Calculated properties

formula; system; theory; remark; result
surface reaction between RuF5* and AlH3* giving AlH3F* and RuF4* on ruthenium (0001); -; harmonic transition-state theory on r2SCAN+rVV10//rev-vdW-DF2; the same calculation in rev-vdW-DF2 missed its lab check on barriers; "log10(kf/s⁻¹) at 200 °C, per site at unit coverages 9.9; log10(kf/s⁻¹) at 300 °C, per site at unit coverages 10.4; log10(kf/s⁻¹) at 400 °C, per site at unit coverages 10.8; log10 of the reverse reaction rate per site in s⁻¹ at unit coverages and 300 °C -10.6"
c-[C(CH2CH3)(O)CHCHCHCHCH]* → CH3CH2C(O)CHCHCHCHCH* on Mo(110); -; harmonic transition-state theory on rev-vdW-DF2; this method missed its lab check on barriers; "log10 kf(200 °C) in s⁻¹ 8.8; log10 kf(300 °C) in s⁻¹ 9.6; log10 kf(400 °C) in s⁻¹ 10.1; log10(k_rev/s⁻¹) at 300 °C 4.3"
reaction MoI4* + H* → MoI3* + HI* on Si-terminated tetragonal MoSi2(112); -; harmonic transition-state theory on r2SCAN+rVV10//rev-vdW-DF2; "the same calculation in rev-vdW-DF2 missed its lab check on barriers; close to its periodic image, so may depend on the cell's size; further bonds break past the saddle"; "log10(kf/s⁻¹) at 200 °C, per site at unit coverages -9.4; log10(kf/s⁻¹) at 300 °C, per site at unit coverages -5.5; log10(kf/s⁻¹) at 400 °C, per site at unit coverages -2.7; log10 of the reverse reaction rate per site in s⁻¹ at unit coverages and 300 °C -6.2"
bond scission of adsorbed CF2O that gives CF2* and O* on iridium (111); -; harmonic transition-state theory on rev-vdW-DF2; this method missed its lab check on barriers; "log10 kf(200 °C) in s⁻¹ 5.1; log10 kf(300 °C) in s⁻¹ 6.5; log10 kf(400 °C) in s⁻¹ 7.5; log10 of the reverse reaction rate per site in s⁻¹ at unit coverages and 300 °C 6.2; common logarithm of the reaction probability per molecule striking the surface from the gas at 300 °C -7.0"
bond scission of adsorbed CH3CHCH that gives CH3CCH* and H* on rhodium (211); -; harmonic transition-state theory on rev-vdW-DF2; this method missed its lab check on barriers; "log10 kf(200 °C) in s⁻¹ 10.4; log10 kf(300 °C) in s⁻¹ 10.8; log10 kf(400 °C) in s⁻¹ 11.1; log10 of the reverse reaction rate per site in s⁻¹ at unit coverages and 300 °C 5.4"
H atom transfer from adsorbed CH3NCH2 to the Si-terminated Mo3Si(110) surface, leaving CH3NCH*; -; harmonic transition-state theory on r2SCAN+rVV10//rev-vdW-DF2; the same calculation in rev-vdW-DF2 missed its lab check on barriers; "log10 kf(200 °C) in s⁻¹ 6.3; log10 kf(300 °C) in s⁻¹ 7.6; log10 kf(400 °C) in s⁻¹ 8.5; log10 of the reverse reaction rate per site in s⁻¹ at unit coverages and 300 °C 9.6; common logarithm of the reaction probability per molecule striking the surface from the gas at 300 °C 0.0"
the reaction iPr-amd* + CH3CH2OH* → HiPr-amd* + CH3CH2O* on Co(0001); HiPr-amd: N,N'-diisopropylacetamidine, iPr-amd: N,N'-diisopropylacetamidinate; harmonic transition-state theory on optB88-vdW//rev-vdW-DF2; the same calculation in rev-vdW-DF2 missed its lab check on barriers; "log10(kf/s⁻¹) at 200 °C, per site at unit coverages 10.8; log10(kf/s⁻¹) at 300 °C, per site at unit coverages 10.9; log10(kf/s⁻¹) at 400 °C, per site at unit coverages 10.9; log10 of the reverse reaction rate per site in s⁻¹ at unit coverages and 300 °C 8.8"
reaction Al(C2H5)3* + Ti(N(CH3)2)2Cl2* → Al(C2H5)3Cl* + Ti(N(CH3)2)2Cl* on Al-terminated γ-TiAl(110); -; harmonic transition-state theory on optB88-vdW//rev-vdW-DF2; "the same calculation in rev-vdW-DF2 missed its lab check on barriers; close to its periodic image, so may depend on the cell's size; further bonds break past the saddle"; "log10(kf/s⁻¹) at 200 °C, per site at unit coverages 4.2; log10(kf/s⁻¹) at 300 °C, per site at unit coverages 5.7; log10(kf/s⁻¹) at 400 °C, per site at unit coverages 6.8; log10 of the reverse reaction rate per site in s⁻¹ at unit coverages and 300 °C 3.9"
bond scission of adsorbed CH2C(O)N that gives CH2CN* and O* on copper (111); -; harmonic transition-state theory on rev-vdW-DF2; this method missed its lab check on barriers; "log10 kf(200 °C) in s⁻¹ 4.7; log10 kf(300 °C) in s⁻¹ 6.2; log10 kf(400 °C) in s⁻¹ 7.3; log10 of the reverse reaction rate per site in s⁻¹ at unit coverages and 300 °C 6.0"